DFT results

compound; space group; case; theory; remark; phonon frequency (below which 50% of the heat is carried) [THz]; phonon mean free path (below which 50% of the heat is carried) [nm]
alpha-aluminum oxide; -; C(Al) defect, q = -1, defect density 1×10²⁰ cm⁻³, RTA at 300 K, without phonon-carrier scattering; r2SCAN + T-matrix and Boltzmann transport; "this method missed its lab check on dopants that give free carriers; the defect's scattering is probably a little low"; 3.9; 61
magnesium oxide; Fm-3m, no. 225; Fe(i) defect, charge state +3, 5 unpaired electrons, free-carrier scattering neglected, defect concentration 1 × 10²⁰ cm⁻³, T = 300 K, RTA; r2SCAN + T-matrix and Boltzmann transport; "this method missed its lab check on dopants that give free carriers; the defect's scattering is probably a little low; leaves out scattering by the defect's spin or reorientation"; 6.3; 20